Formula	Symmetry	Case	Method	Remark	Result
BiMg₂FeO₆	R3	-	r2SCAN meta-GGA	-	shear modulus 83 GPa; Young's modulus 212 GPa
chalcopyrite LiGaTe2	I-42d	-	AMSET without the carriers' screening of phonons (r2SCAN's bands fitted to HSE06's, with spin-orbit coupling)	-	share of polar phonons in the pure crystal's scattering of holes at 600 K 96 %; ratio of the best axis's peak power factor with holes at 600 K by AMSET to the worst axis's at that doping 1.1; peak power factor with holes at 600 K by AMSET along the best axis 11.5 μW/(cm K²); conductivity with 10¹⁹ holes per cm³ at 600 K by AMSET 28 S/cm; mobility with 10¹⁹ holes per cm³ at 600 K by AMSET 17 cm²/(V s)
CaMg₁₄VO₁₆	P4/mmm	-	r2SCAN+U	without scattering by spins	lattice thermal conductivity along a at 300 K by the Boltzmann equation in r2SCAN+U 24.52 W/(m K); lattice thermal conductivity along b at 300 K by the Boltzmann equation in r2SCAN+U 24.52 W/(m K); lattice thermal conductivity along c at 300 K by the Boltzmann equation in r2SCAN+U 24.12 W/(m K); lattice thermal conductivity in its best direction at 300 K by the Boltzmann equation in r2SCAN+U 24.52 W/(m K); mean lattice thermal conductivity with one isotope of each element at 300 K by the Boltzmann equation in r2SCAN+U 25.04 W/(m K)
Ge2SeS2	Cc	-	r2SCAN+rVV10	-	shear modulus 7 GPa; Young's modulus 19 GPa
ordered Cd₀.₂Zn₀.₈Te	I-4	temperature: 300	Boltzmann equation in the hybrid HSE06	-	mean lattice thermal conductivity in HSE06 at 300 K 8.58 W/(m K); lattice thermal conductivity in its worst direction at 300 K by the Boltzmann equation in HSE06 8.37 W/(m K); ratio of the best direction's lattice thermal conductivity to the worst's at 300 K by the Boltzmann equation in HSE06 1.04; mean width of the phonons, as a share of their frequency, at 300 K by the Boltzmann equation in HSE06 1.05 %; share of the lattice thermal conductivity that is tunnelling between modes at 300 K by the Boltzmann equation in HSE06 1.27 %
thortveitite-type In2Ge2O7	C2/m	-	phonons at Γ and the response to a field (r2SCAN)	-	polar phonon's effective energy 25 meV
Cs₂LiNbTe₄	Fddd	-	r2SCAN+rVV10 with independent particles and HSE06's gap	-	spread of the onset of absorption between polarisations 0.52 eV; electronic permittivity by independent particles 5.82; limiting solar efficiency of a film 500 nm thick 23.3 %; absorption coefficient at 589 nm 6.85 per μm
2H-barium nickelate	P6₃/mmc	at: M	r2SCAN+U, harmonic	-	lowest optical phonon at Γ (negative if imaginary) by r2SCAN+U 33 cm⁻¹; highest phonon at Γ without the LO shift by r2SCAN+U 647 cm⁻¹; lowest phonon among the waves that double the cell (negative if imaginary) by r2SCAN+U -18 cm⁻¹; most imaginary phonon (negative, or 0 if there is none) by r2SCAN+U -21 cm⁻¹; top of the phonon spectrum by r2SCAN+U 668 cm⁻¹; lowest phonon at M (negative if imaginary) by r2SCAN+U -18 cm⁻¹
CaNiIn₂	Cmcm	-	r2SCAN meta-GGA	-	spin polarisation of the current, negative for the minority spin 0.00 %; lowest plasma frequency of any direction 3.71 eV; highest plasma frequency of any direction 5.24 eV; resistivity times mean free path 15.0 10⁻¹⁶ Ω m²; resistivity times mean free path, along the best axis 12.0 10⁻¹⁶ Ω m²; resistivity times mean free path, along the worst axis 21.4 10⁻¹⁶ Ω m²
MnZrO₃	R-3	-	r2SCAN+U	-	density 5.23 g/cm³; energy above competing phases 40 meV/atom
NbSe₃ (niobium triselenide)	P2₁/m	(10-1) facet	r2SCAN+rVV10	-	work function 4.75 eV
BaAg₆O₄	Pnna	-	HSE06 hybrid DFT	-	formation energy -0.56 eV/atom
Gd₂MoO₆	C2/c	-	Meep, on r2SCAN+U with the gap of HSE06	-	wire-grid extinction ratio at 365 nm 0.1 dB; wire-grid transmittance at 365 nm 96 %
Ca₃Bi₂O	Cmcm	-	HSE06 hybrid DFT	-	formation energy -1.56 eV/atom
BaBi2O(BO3)2	P63/m	-	r2SCAN+rVV10	-	formation energy -2.27 eV/atom
Zn₂BeO₃	Imm2	temperature: 300	Boltzmann equation in PBEsol	-	mean lattice thermal conductivity at 300 K by the Boltzmann equation in PBEsol 22.40 W/(m K); lattice thermal conductivity in its worst direction at 300 K by the Boltzmann equation in PBEsol 21.13 W/(m K); ratio of the best direction's lattice thermal conductivity to the worst's at 300 K by the Boltzmann equation in PBEsol 1.16; mean width of the phonons, as a share of their frequency, at 300 K by the Boltzmann equation in PBEsol 0.98 %; share of the lattice thermal conductivity that is tunnelling between modes at 300 K by the Boltzmann equation in PBEsol 0.82 %
Zn₃Cr₃O₈	R-3m	-	r2SCAN, Reuss's bound at 300 K	-	Reuss bulk modulus at 300 K by r2SCAN 185.6 GPa
Zn2GeSiN4	Pmn21	-	HSE06 hybrid DFT	-	net magnetic moment 0.00 μB/atom
Nb₃Mo₁₃	R-3m	(10-14) facet	r2SCAN meta-GGA	-	surface energy 3.07 J/m2
Nb₅Ir	Cmmm	(001) facet	r2SCAN meta-GGA	-	surface energy 2.51 J/m2
Na₂CuAs	Cmcm	bands: hse06, direction: fastest, kelvin: 300, field: 100, length: 50, deformation: 2.2	ensemble Monte Carlo (on r2SCAN's valleys corrected by HSE06, with an input set by hand)	with an input chosen by hand, with imaginary phonons left out	maximum drift velocity of electrons 0.88 10⁷ cm/s; field at which electrons reach 90% of their maximum velocity 47 kV/cm; field at the electrons' peak velocity 72 kV/cm; fall of the electrons' velocity between the field of its maximum and twice that field 21 %; drift velocity of electrons at 100 kV/cm 0.82 10⁷ cm/s; mean energy of electrons at 100 kV/cm 0.253 eV
GdBiTe3	R3m	(11-20) surface	r2SCAN+rVV10	-	surface energy 0.71 J/m2
K₂AgIrCl₆	P-3m1	-	r2SCAN+rVV10 with independent particles and HSE06's gap, at 589 nm	-	birefringence at 589 nm, if that lies below the direct gap 0.045; refractive index at 589 nm, if that lies below the direct gap 1.84
MgNi₄O₆	Cmcm	-	r2SCAN meta-GGA	-	shear modulus 79 GPa; Young's modulus 209 GPa
cubic strontium stannate	-	-	r2SCAN, without spin-orbit coupling, over all directions	-	mean electron effective mass 0.23 m_e
Fe2GeSi	P4/mmm	-	r2SCAN, from the Fermi surface	-	mean plasma frequency 3.75 eV
Sr₉Sn₃N₂	P-3m1	-	Boltzmann equation in the hybrid HSE06	-	share of the lattice thermal conductivity that is tunnelling between modes at 300 K by the Boltzmann equation in HSE06 14.91 %; mean width of the phonons, as a share of their frequency, at 300 K by the Boltzmann equation in HSE06 3.47 %
InGa₂P₃	Cc	-	DD-RSH-CAM with spin-orbit coupling	-	calculated band gap 2.24 eV
Li₂BeSiO₄ (lithium beryllium silicate)	C222₁	-	r2SCAN meta-GGA	-	shear modulus 70 GPa; Young's modulus 174 GPa
pyrochlore Lu2V2O7	Fd-3m	-	r2SCAN+U	-	lowest optical vibration 35 cm⁻¹
Ba₂MoO₄	Immm	-	r2SCAN+U	-	volume 15.8 Å³/atom
stannite Ag₂ZnSnTe₄	-	-	r2SCAN meta-GGA	-	formation energy -0.26 eV/atom